First-principles data

## GaIn₂Sb₃ (P3m1, no. 156), boron dopant on a gallium site (site 1 of 2), 1-in-8 replacement
vdW-DF-cx results
remark: doubtful: it includes the strain energy of another functional's geometry
substitution energy E_sub: 2.22 eV

## AlGa₂AsSe₃ (Cm, no. 8)
PET-OMAD-S (machine-learned potential) results
remark: without LO-TO splitting
maximum zone-center phonon frequency (no LO-TO splitting): 410 cm⁻¹

## Sn₆V₆Y (P6/mmm, no. 191), gallium dopant on a tin site (6-fold site), 1-in-18 replacement
r²SCAN results
substitution energy E_sub: -0.14 eV

## Pt11Al5 (P2/m), neutral Pt vacancy (site 5 of 7), 32-atom cell, Pt-rich
mBEEF results
remark: doubtful: it includes the strain energy of another functional's geometry
ΔEf: 2.25 eV

## Nb2Mo6C3N5 (P3m1)
optB88-vdW results
electronic density of states near the Fermi level (within about 0.4 eV): 0.340 states/eV per atom

## Al₂GaN₂P (P3m1, no. 156), (112̄0)-oriented surface, 10.0 Å thick film
LDA results
calculated Eg: 0.24 eV

## Ti2TaNbO8 (Immm)
SevenNet-0 (machine-learned potential) results
G_Hill: 73.65 GPa
Hill-averaged Young's modulus: 197.5 GPa
isotropic Poisson ratio (VRH): 0.341
speed of sound (longitudinal, polycrystalline): 7.127 km/s
S-wave velocity of the polycrystalline material: 3.504 km/s
ΘD (elastic): 519.3 K

## ZnVMg₆O₈ (P4/mmm, no. 123), neutral magnesium vacancy defect (site 3 of 3), 32-atom supercell
r²SCAN+D3(BJ)-ATM results
net spin magnetic moment per cell: 4 μB
max. atomic spin moment ms: 1.608 μB

## AlZr₃C₂ MAX phase (P6₃/mmc, no. 194), ruthenium dopant on an aluminum site, 1-in-6 replacement
r²SCAN results
lattice parameter a: 3.328 Å
unit-cell edge length c: 19.81 Å
relative change in mean atomic volume: -1.170 %

## Pd6AuZn2 (Fmmm), (010) surface, 10.9 Å film
MACE-MPA-0 (machine-learned potential) results
surface energy σ: 1.46 J/m2

## In3Al2NP4 (Cm), (010) surface, 5.9 Å film
MACE-MPA-0+D3(BJ) (machine-learned potential) results
surface energy σ: 0.96 J/m2

## ZnBeTe₂ (Pna2₁, no. 33), (010)-oriented surface, 12.4 Å thick film
PBEsol+U results
ionization potential (IP): 5.38 eV

## SnRh₂Y (P6₃/mmc, no. 194)
AM05 results
remark: doubtful: it includes the strain energy of another functional's geometry
enthalpy of formation: -0.69 eV atom⁻¹

## Y₃LaTe₄ (Cmmm, no. 65), neutral tellurium vacancy defect (next to 1 La and 5 Y), 48-atom supercell
r²SCAN results
electronic density of states near the Fermi level (within about 0.4 eV): 0.614 states/eV per atom

## Sn₃CdSe₄ (P4/mmm, no. 123), (110)-oriented surface, 14.7 Å thick film
PBEsol results
surface energy σ: 0.25 J/m2

## CaY2O2 (I4/mmm), (100) surface, 5.8 Å film
HSE06 results
remark: doubtful: it includes the strain energy of another functional's geometry
surface energy σ: 0.77 J/m2